Computed values

dissociation of adsorbed CH$_{3}$CH$_{2}$CH$_{2}$ into adsorbed CH$_{3}$CH$_{2}$CH and H on Rh(100) by harmonic transition-state theory on rev-vdW-DF2 (remark: this method missed its lab check on barriers) → log10 of the forward rate constant in s⁻¹ at 200 °C 11.1, log10 of the forward rate constant in s⁻¹ at 300 °C 11.5, log10 of the forward rate constant in s⁻¹ at 400 °C 11.8, log10(k$_{rev}$/s⁻¹) at 300 °C, per site at unit coverages 7.3